DFT results

Formula  Space group  System  Method  Result  experimental value
ZnCuSb2  No. 38  -  r²SCAN  states at the Fermi level per eV per atom of its element (Cu 3d) 0.11; states at the Fermi level per eV per atom of its element (Zn 3d) 0.012; states at the Fermi level per eV per atom of its element (Sb 5s) 0.031; states at the Fermi level per eV per atom of its element (Sb 5p) 0.44  -
AuZr6C4  No. 63  -  r²SCAN  reflectance (450 nm) 41 %; reflectance (550 nm) 42 %; reflectance (633 nm) 43 %; reflectance (650 nm) 42 %  -
Nb4CuSi  P4/mcc  -  r²SCAN  elastic constant (C11) 288 GPa; elastic constant (C12) 142 GPa; elastic constant (C13) 145 GPa; elastic constant (C33) 294 GPa; elastic constant (C44) 115 GPa; elastic constant (C66) 99.5 GPa  -
Pt14RuFe  No. 38  -  r²SCAN  mean Bader basin volume (Fe) 9.6 Å³; mean Bader basin volume (Ru) 13.6 Å³; mean Bader basin volume (Pt) 15.6 Å³  -
CuNiCa2  No. 160  -  r2SCAN+rVV10  width of hyperbolic range 0.00 eV; mean interband ε2 from 800 to 2500 nm 23  -
AlLuO3  No. 194  -  r2SCAN shifted to the HSE06 gap  refractive index at long wavelengths 1.86; electronic permittivity 3.45; refractive index at 589 nm 1.88; birefringence at long wavelengths 0.048; birefringence at 589 nm 0.049; Abbe number 56  AlLuO3 (Pnma): refractive index 1.94 (single crystal, at 365 nm, Ce-activated)
Ga16Ru7Sc6  No. 225  -  r²SCAN  formation energy -0.56 eV/atom  -
ScLaF6  No. 225  -  r²SCAN  r2SCAN gap without the coupling 7.58 eV  -
CoFe3  No. 123  -  r²SCAN  elastic constant (C11) 355 GPa; elastic constant (C12) 94.2 GPa; elastic constant (C13) 146 GPa; elastic constant (C33) 303 GPa; elastic constant (C44) 134 GPa; elastic constant (C66) 73.2 GPa  -
Pd3Co  No. 194  -  r²SCAN  resistivity times mean free path along worst axis 12.2 ×10⁻¹⁶ Ω m²; spin polarisation of current 30 %  -
NbTiTe4  No. 12  -  r2SCAN+rVV10  plasma frequency 3.27 eV; rms Fermi velocity 4.41 ×10⁵ m/s; resistivity times mean free path 21.2 ×10⁻¹⁶ Ω m²; lowest plasma frequency 1.60 eV; highest plasma frequency 4.03 eV; resistivity times mean free path along best axis 14.6 ×10⁻¹⁶ Ω m²  -
BaCoFeCmO6  No. 8  -  HSE  calculated band gap 0.00 eV  -
Al2MnTl3Te6  No. 12  -  r2SCAN+rVV10  mean Bader charge (Tl) 0.43 e; mean Bader charge (Mn) 0.98 e; mean Bader charge (Al) 1.90 e; mean Bader charge (Te) -1.01 e  -
NpMoC2  Pnma  237Np Mössbauer spectrum  r²SCAN  isomer shift against NpAl2 (Np) -12 mm/s  -
Rh4HfMg3  No. 166  -  r²SCAN  formation energy -0.73 eV/atom  -
CaSr8Ba3  No. 162  -  r²SCAN  volume 58.0 Å³/atom  -